HSE06 run on monoclinic zirconium(IV) oxide (P21/c, no. 14), Au_{Zr}, charge -2, spin 1/2, about C1 symmetry, nucleus: Zr with 7 O at 2.07 to 2.30 Å, 3.05 Å from the atom with the most spin (remark: hardly checked against measurements for such a metal; the isotropic part lacks core polarization) finished: Zr-91 spin-dipolar hyperfine constant A_dip (A∥ = A_iso + 2A_dip) = -0.23 MHz
HSE06 run on hafnium zirconate (HfZrO4) (Pc, no. 7), W_{Hf}-La_{Hf}, polar orthorhombic phase, Hf and Zr in alternate (001) planes, charge -2, spin 3/2, about C1 symmetry, nucleus: Zr with 7 O at 2.08 to 2.22 Å, 3.43 Å from the atom with the most spin (remark: hardly checked against measurements for such a metal; the isotropic part lacks core polarization) finished: Zr-91 spin-dipolar hyperfine constant A_dip (A∥ = A_iso + 2A_dip) = -0.35 MHz